First-principles data

* transition state 3 in the aqueous-phase Zr–O scission of the ZrO2 model cluster Zr(OH)3-OZr(OH)3 by H3PO4, 2 further explicit waters, etchant at 1 mol/L, a path on which the metal first binds the new group; at this point: Zr-O forms: B3LYP-D4/C-PCM length of the Zr–O bond to the leaving group 2.136 angstrom, imaginary frequency magnitude 48 1/cm, forming Zr–O bond distance 3.054 angstrom, entering group–reaction centre–leaving group angle 78 °
* Zr(OH)3-OZr(OH)3 + H2O2 in water, first intermediate of Zr-O bond cleavage without O-O scission of H2O2 (cluster model of ZrO2), 3 further explicit waters, etchant at 1 mol/L, a path on which the metal first binds the new group; at this point: with the bond whole and a new group other than water on the metal: B3LYP-D4/C-PCM length of the Zr–O bond to the leaving group 2.217 angstrom